Computed values

With optB88-vdW//r2SCAN+rVV10, we obtain for the reaction C6H13S* + H2 → HexSH + H* at a full inhibitor layer of hexanethiol (bound by HexSH → C6H13S* + ½ H2; 6.1 per nm²) on bare copper(111) (1.48 nm² cell) (remark: r2SCAN+rVV10 missed its lab check on layers' densities and losses) a ΔE_r for forming the adsorbed products from the non-interacting reactants of 0.47 eV, a reaction energy to the fully separated products, referenced to the separated reactants of 2.00 eV and a byproduct desorption energy, E_des of 1.53 eV.